Computed values

encounter complex for gas-phase conversion of SiHCl2CH3 and Al(CH3)3 into SiCl2(CH3)2 and AlH(CH3)2 by ligand exchange, calculated as a singlet by ωB97X-D3(BJ) => r(Al–H) for the bond made in the reaction 3.36 Å, Al-H MBO (bond formed on reaction) 0.00
pre-abstraction complex for AlH(CH3)2 + F → Al(CH3)2 + HF (gas phase), spin doublet by ωB97X-D3(BJ) => Al-H bond length (bond that breaks during the reaction) 1.59 Å, Mayer bond index of the Al-H bond that the reaction cleaves 0.94, r(F–H) for the bond made in the reaction 2.76 Å, F-H MBO (bond formed on reaction) 0.00